Computed values

## monoclinic AgC₂O₂ (P2₁/c, No. 14)
r2SCAN+rVV10 results
density: 4.61 g/cm³
energy above competing phases: 432 meV/atom
cohesive energy: 5.26 eV/atom

## rhombohedral V₂Mo₂O₁₁ (R-3m, No. 166)
DFT-r2SCAN results
net magnetic moment: 0.0 μB/atom

## triclinic BiCoO(AsO₄) (P-1, No. 2)
r2SCAN+rVV10 results
density: 6.74 g/cm³
energy above competing phases: 46 meV/atom
cohesive energy: 4.51 eV/atom

## tetragonal BaCo₂P₂ (I4/mmm, No. 139)
DFT-r2SCAN results
remark: the magnetic order is undecided
net magnetic moment: 0.2 μB/atom

## monoclinic Pd₃Te₄ (C2/m, No. 12), face: (1 0 0)
DFT-r2SCAN results
surface energy of the lowest termination of (100): 0.23 J/m²
work function of the lowest termination of (100): 4.75 eV

## tetragonal LaCoSbO (P4/nmm, No. 129)
DFT-r2SCAN results
density: 7.14 g/cm³
energy above competing phases: 89 meV/atom
cohesive energy: 5.30 eV/atom
states at Fermi level: 0.31 per eV per atom

## tetragonal Pt₃Ge (I4/mcm, No. 140), (101) face
DFT-r2SCAN results
work function: 5.3 eV

## Sr2ZnGe2O7 (P-421m)
DFT-HSE06 results
formation energy: -2.3 eV/atom

## CaAg2Bi2 (Cmcm)
r2SCAN+rVV10 results
formation energy: -0.3 eV/atom

## chalcopyrite CdGeP2 (I-42d), (211) surface
r2SCAN+rVV10 results
surface energy: 0.9 J/m2

## tetragonal AgHg₂AlS₄ (I-42m, No. 121), Li-on-Al substitution
the study of a defect (r2SCAN, against HSE06's band edges) results
defect's formation energy in mid-gap, under the growth that favours it: 1.55 eV

## orthorhombic TaV₂C (Cmcm, No. 63), N at infinite dilution
DFT-r2SCAN results
heat of solution of N on C's site: -2.15 eV
heat of solution of N on C's site at saturation: 1.03 eV
change of volume by one atom of N on C's site: -1.1 Å³

## rhombohedral MgB₉N (R-3m, No. 166), F at an interstitial site
the study of a defect (r2SCAN, against HSE06's band edges) results
defect's formation energy in mid-gap, under the growth that favours it: 3.67 eV
interstitial's formation energy in mid-gap, from its element: -1.07 eV

## Ba3SeO6 (R-3)
DFT-HSE06 results
computed band gap: 4.7 eV

## rhombohedral NaInS₂ (R-3m, No. 166)
DFT-r2SCAN results
density: 4.01 g/cm³
energy above competing phases: -72 meV/atom
cohesive energy: 3.45 eV/atom

## orthorhombic ordered Mg₂.₅Cd₀.₀₆₂₅Zn₀.₄₃₇₅N₂ (Imm2, No. 44), (010) face
DFT-r2SCAN results
surface energy: 1.3 J/m2

## orthorhombic Y₂Ti₃O₉ (Pnma, No. 62)
DD-r2SCANH with spin-orbit coupling results
computed band gap: 4.3 eV

## monoclinic Sc₈MoSi₇O₂₈ (Cm, No. 8)
r2SCAN0 results
density: 3.57 g/cm³
energy above competing phases: 30 meV/atom

## Gd2ZrO5 (P21/c)
DFT-HSE06 results
computed least direct gap: 5.48 eV
computed band gap with spin-orbit coupling: 5.48 eV

## monoclinic Rb₃GdBr₆ (C2, No. 5)
DFT-r2SCAN results
formation energy: -2.1 eV/atom

## La3RuSn (Pm)
DFT-r2SCAN results
volume: 31 Å³/atom

## Zr5Pt3 (P63/mcm)
DFT-r2SCAN results
elongation of the equilibrium shape: 1
flatness of the equilibrium shape: 1.17
share of the equilibrium shape on its main form of face: 23 %
mean surface energy of the equilibrium shape: 1.80 J/m²
formation energy of a 5 nm particle: -0.630 eV per atom
sphericity of the equilibrium shape: 0.98

## orthorhombic Ba₂Sb₂O₇ (Imma, No. 74), (121) face
DFT-r2SCAN results
remark: may be polar
surface energy: 1.2 J/m2

## cubic BaScO₃ (Pm-3m, No. 221)
DFT-PBEsol results
volume: 14 Å³/atom

## Cd4TeSe3 (Pmm2)
derived from a search for surface states (r2SCAN+rVV10) results
remark: may differ on a face or cut of like energy
share of the crystal's semilocal gap that the face keeps: 96 %

## orthorhombic Y₃AgN (Pnma, No. 62)
DFT-HSE06 results
computed band gap: 0.0 eV

## monoclinic CrTiVTe₄ (Cm, No. 8)
DFT-r2SCAN results
formation energy: -0.6 eV/atom

## CaAuIn (Pnma)
DFT-r2SCAN results
formation energy: -0.8 eV/atom

## Cd5ZnO6 (C2/m), interstitial B
DFT-r2SCAN results
remark: sensitive to the k-mesh, may include the filling of a band
binding energy of one added B atom: 0.11 eV

## orthorhombic In₅As₃S₃ (Pmm2, No. 25)
the study of doping limits (r2SCAN, against HSE06's band edges) results
n-type doping limit below the conduction-band bottom: -0.43 eV
p-type doping limit above the valence-band top: 0.48 eV

## tetragonal KAgTe (P4/nmm, No. 129)
r2SCAN+rVV10 results
density: 5.11 g/cm³
energy above competing phases: 15 meV/atom
cohesive energy: 2.93 eV/atom

## Co3Pt5 (Cmmm), interstitial Zn
DFT-r2SCAN results
change of the cell's net moment with one Zn atom added: -0.24 μB